Calculated properties

## AlMe3 adsorbed on a free monolayer of WSe2, intact molecule, surface coverage 0.66 nm^-2
r2SCAN+rVV10 results
shortest Al(adsorbate)-Se(surface) bond length: 2.97 Å